crystal  symmetry  case  method  remark  result  experiment
amorphous InGaZnO4 (cooled at 3 K/ps)  -  O atom (bonded to 1 In and 2 Ga; to 2 In and 2 Ga without the defect; 3.87 Å from the defect) at interstitial H (charge -1; as a hydroxyl; nearest metals Ga at 2.4 Å, Ga at 2.4 Å, In at 2.6 Å, In at 2.7 Å and In at 2.9 Å)  r²SCAN  such values missed their lab check; a learned potential made the glass; metals trap two of the electrons, and in HSE06 such forms are almost never as stable as charge +1  ¹⁷O NMR quadrupolar coupling parameter C_Q -4.61 MHz; EFG asymmetry parameter η 0.77  -
clean (100)-oriented MgO surface  -  C atom (bonded to 3 H and C; one of 4 alike) of intact adsorbed SiH3(NiPr2), surface concentration Γ = 0.71 nm⁻²  r2SCAN ΔSCF on r2SCAN+rVV10 geometries  not checked against measurements  ΔEB(C 1s) relative to C coordinated by 3 H and one C in SiH3(NiPr2) gas -1.16 eV; initial-state C 1s CLS vs. C with 3 H and one C as nearest neighbors in SiH3(NiPr2) vapor -0.42 eV; C 1s final-state shift vs. C with 3 H and one C as nearest neighbors in SiH3(NiPr2) vapor -0.74 eV  -
2H-AlN  -  substitutional As impurity at the N site, charge +1, spin 1/2, about C3v symmetry, nucleus: Al with 4 N at 1.90 to 1.91 Å, 3.13 Å from the atom with the most spin  HSE06  -  ²⁷Al CQ 1.11 MHz; EFG asymmetry parameter η 0.00; ∫(ρ↑ − ρ↓) dV over the atom's Voronoi cell 0.004 electrons; PAW-sphere p spin population of the atom -0.002 electrons  -
Al3V  I4/mmm  Al on V's site, D022 structure  RPBE + dilute-defect thermodynamics  not checked against measurements  E_f,eff (low T, stoichiometric composition) 1.81 eV  -
O vacancy with two H inside, in amorphous InGaO (cation ratio In:Ga = 3:1)  -  site-averaged  HSE06 (relaxed in HSE06)  a learned potential made the glass; not checked against measurements; in r2SCAN it would probably ionise first at some sites; a larger cell would probably lower r2SCAN's barrier at most sites  metal-to-oxygen transfer barrier for one of two metal-bound H (lowest single hop, giving M–H and OH, charge state 0) 1.18 eV  -
RuAl  Pm-3m  suspended (110)-oriented film, 1.05 nm in thickness,, slab of 5 atomic layers, ordered Cl adlayer (7.9 atoms/nm²) on the top surface  r²SCAN  magnetic here, unlike the bulk, perhaps spuriously; functionals differ widely on its moments  N(EF) per atom of the conductor 0.847 states/(eV atom)  -
the reaction CHC* → C2* + H* on Mo/N-terminated β-Mo2N(001)  -  -  harmonic transition-state theory on RPBE//rev-vdW-DF2  -  base-10 logarithm of the forward reaction rate constant in s⁻¹ at 200 °C 1.7; base-10 logarithm of the forward reaction rate constant in s⁻¹ at 300 °C 3.7; base-10 logarithm of the forward reaction rate constant in s⁻¹ at 400 °C 5.1; log10 of the reverse rate coefficient in s⁻¹ per surface site at 300 °C, for unit coverages of the reacting species 4.9  -
gaseous SbO  -  name: antimony monoxide  ωB97M-V//ωB97X-D3(BJ)  -  Sb 5p contribution to the orbital occupied by the extra electron at the optimized anion geometry 75 %; O 2p contribution to the orbital occupied by the extra electron at the optimized anion geometry 22 %; r_rms (added-electron orbital, anion at its optimized geometry) 1.9 angstrom  -
clean (0001) facet of Ru  -  reaction [C4H9S]* + HfCpCl3 → Cl* + [C4H9S]Hf(C5H5)Cl2 (HfCpCl3 = trichloro(cyclopentadienyl)hafnium) at a full inhibitor layer of butanethiol (bound by BuSH → C4H9S* + ½ H2; 5.7 per nm²), less one molecule per cell,, 1.57 nm² supercell, gas pressure 10 Pa  transition-state theory on r2SCAN+rVV10  not checked against measurements; from a constrained structure, not a true saddle; with estimated vibrations  log10 of the pre-exponential factor for the reaction from the adsorbed state in s⁻¹ at 250 °C 12.0; lg(k/s⁻¹) for the reaction starting from the adsorbed state, 250 °C -1.3  -
3C-SiC  F-43m  substitutional Be impurity at the Si site, charge-state-specific ground-state geometry  r²SCAN  not checked against measurements  ε(-/2-) − Ev 0.92 eV; linear pressure coefficient of ε(-1/-2) − E_VBM -2 meV/GPa; d(EC − ET)/dp, -1/-2 level -1 meV/GPa  SiC (phase not stated): defect level above the valence band 0.42 eV (for Be, Hall mobility, acceptor, one of two levels of double acceptor, simplified analysis, Hall measurements)
In-substituted wurtzite AlN (8.33% cation-site substitution)  -  fully relaxed, single Al44In4N48 SQS  GGA-PBEsol  the same calculation in r2SCAN+rVV10 missed its lab check  ion-clamped dielectric constant perpendicular to c 4.76; electronic dielectric constant along [0001] 4.99  -
acetone adsorbed on Co(0001), with a full layer of H in fcc hollows  -  coverage 1.19 per nm², intact  r2SCAN+rVV10  at best metastable, as a reacted form is lower in r2SCAN+rVV10  E_def(surface) 0.00 eV; adsorbate distortion energy 0.00 eV; ΔE_int of the deformed adsorbate and slab -0.38 eV; change in nonlocal dispersion energy on adsorption -0.27 eV  -